Calculations on neutral antisite niobium on the molybdenum sublattice in NbMoSe₄ (Cm) (36-atom host supercell) with DFT-PBE (remark: doubtful) yield a DOS within ~0.4 eV of EF of 0.493 states/eV per atom.
With DFT-r2SCAN, we obtain for a neutral Ir vacancy in WTiIr2O8 (Immm) (24-atom cell) a mean outward relaxation of the nearest neighbours around the defect of 0.170 Å and a maximum host-atom displacement Δr_max of 0.256 Å.
With PBE0, we obtain for YSc₃AlGaN₆ (C2) (remark: doubtful: it includes the strain energy of another functional's geometry) an energy relative to the composition-weighted average of YSc₄GaN₆ and YAl₄GaN₆ in their C2 forms of 30.34 meV atom⁻¹.
Calculations on nitrogen incorporated on the oxygen sublattice (site 2 of 4) in MgAl₂O₄ (R3m) (1 out of 16) with DFT (LDA) yield a total magnetization of the cell of 1 μ_B and a maximum local spin moment of 0.254 μ_B.
With PET-OMat-S (machine-learned potential), we obtain for phosphorus incorporated on the selenium sublattice (next to 1 Sn and 2 Ti) in TiSnSe₄ (P2/m) (1 out of 16) (remark: doubtful: it includes the strain energy of another functional's geometry) a substitution energy E_sub of 1.32 eV.
With DFT-PBE, we obtain for aluminum incorporated on the cadmium sublattice (next to 1 S and 3 Se) in Cd₄S₂SeTe (R3m) (with 6.25% aluminum) a calculated energy gap between occupied and unoccupied states of 0.000 eV.
With DFT-PBE, we obtain for the (110) facet of tetrataenite (NiFe) (8.9 Å thick layer) a mean nearest-neighbour (NN) spacing of 2.482 Å, a height difference between the highest and lowest nuclei in the film of 7.083 Å and a minimum interatomic distance of 2.465 Å.
With DFT-PBEsol, we obtain for the (110) facet of NiCu (P4/nmm) (3.5 Å thick layer) a work function Φ of 4.96 eV.
With DFT (LDA), we obtain for selenium incorporated on the arsenic sublattice in InAlPAs (R3m) (1 out of 7) a calculated maximum bandgap in the neighbourhood of the Fermi energy of 1.123 eV and a calculated energy gap between occupied and unoccupied states of 0.000 eV.
With DFT-PBE, we obtain for the (001) facet of AuZr₂ (I4/mmm) (5.7 Å thick layer) (remark: doubtful: it includes the strain energy of another functional's geometry) a surface energy σ of 2.12 J/m^2.
Calculations on a neutral Ca vacancy in CaZrIn3Sn3 (P4mm) (32-atom cell, from the pure elements) with DFT-PBE yield an E_form of 1.54 eV.
Calculations on sulfur incorporated on the nitrogen sublattice (site 1 of 3) in Zr₆CN₃ (R3) (1 out of 9) with DFT-r2SCAN (remark: doubtful: it includes the strain energy of another functional's geometry) yield a substitution energy E_sub of 0.99 eV.
With DFT (LDA), we obtain for a (001) film of In (about 7 Å thick) a DOS within ~0.2 eV of EF of 0.561 states/eV per atom.
With PET-OMat-S (machine-learned potential), we obtain for the (100) surface of Lu2Pd2In (P4/mbm) (11.3 Å film) a surface energy σ of 1.17 J/m^2.
Calculations on neutral antisite sodium on the bromine sublattice in Na₂ClBr (R-3m) (relative to the pure elements, supercell of 28 atoms) with r2SCAN+rVV10 yield an E_form of 5.97 eV.
Calculations on Sb₈Se₅S₇ (Pm) with PET-OMAD-S+D3(BJ) (machine-learned potential) yield an incompressibility of 41 GPa.
With DFT-PBEsol, we obtain for the (0001) facet of SnO₂ (P3₂21) (10.4 Å thick layer) a VBM depth below vacuum of 7.35 eV. In experiments on SnO2 (P42/mnm), the ionisation energy is 7.9 eV (valence band maximum relative to vacuum).
With DFT-PBEsol, we obtain for the (110) facet of MnFe₂Co (P4mm) (5.9 Å thick layer) a DOS within ~0.2 eV of EF of 1.349 states/eV per atom, a spin polarisation near the Fermi level of 8.19 % and a maximum local spin moment of 3.072 μ_B.
With SCAN, we obtain for iodine incorporated on the sulfur sublattice (site 1 of 2) in Cd₃SSeTe (P3m1) (with 25% iodine) (remark: doubtful) a total magnetization of the cell of 0.200 μ_B and a maximum local spin moment of 0.059 μ_B.
With WC, we obtain for Hf substituting for Mo (site 4 of 4) in TiTa3Mo4 (Cmm2) (6.25% Hf) a DOS within ~0.4 eV of EF of 0.913 states/eV per atom.
Calculations on the (100) facet of LiCuS₂ (Pnnm) (5.8 Å thick layer) with DFT-PBEsol yield an electron affinity of 5.40 eV.
With DFT-PBE, we obtain for bismuth incorporated on the sulfur sublattice (next to 3 Ti) in TiMoS₄ (P-6m2) (1 out of 16) (remark: doubtful: it includes the strain energy of another functional's geometry) a substitution energy E_sub of 1.46 eV.
With DFT-PBEsol, we obtain for Fe₃Co (Pmma) a lattice parameter along the a axis of 3.975 Å, a b-axis lattice constant of 2.806 Å, a cell length c of 7.975 Å, a ρ_calc of 8.456 g/cm^3, a mean nearest-neighbour (NN) spacing of 2.431 Å and a minimum interatomic distance of 2.430 Å.
With MS2, we obtain for a neutral chlorine-site vacancy (site 2 of 3) in Cs₆Cl₅Br (Cmmm) (24-atom host supercell) a total magnetization of the cell of 1 μ_B and a maximum local spin moment of 0.013 μ_B.
Calculations on the (001) facet of MnP-type NiSi (8.3 Å thick layer) with DFT-PBE yield a work function Φ of 4.48 eV. In experiments on NiSi (Pnma), the work function is 4.82 eV.
Calculations on a neutral ruthenium-site vacancy (14-fold site) in Ru₃Rh₂NiAl₆ (C2/m) (24-atom host supercell) with AM05 yield a DOS within ~0.4 eV of EF of 0.322 states/eV per atom.
With DFT-PBEsol, we obtain for the (010) surface of Ti2SiGe (P-6m2) (5.2 Å film) a calculated band gap Eg of 0.00 eV.
Calculations on the (11-20) facet of CuCrS₂ (R3m) (3.5 Å thick layer) with LDA+U yield a net spin moment of 0.75 Bohr magnetons per atom.
With r2SCAN+D3(BJ), we obtain for the (100) surface of In2O3 (C2/m) (19.3 Å film) an electron affinity of 5.43 eV. In the lab, In2O3 (Ia-3) shows an electron affinity of 4.45 eV.
Calculations on Sc₃In₂N₅ (C2/m) with DFT (LDA) yield an electron effective mass m* of 0.47 m₀.
Calculations on the (100) facet of NbMo (Cmmm) (9.7 Å thick layer) with DFT-PBEsol yield a work function Φ of 3.56 eV.
Calculations on Ni₂Cu₅ (C2/m) with DFT-PBE yield a DOS within ~0.2 eV of EF of 0.523 states/eV per atom.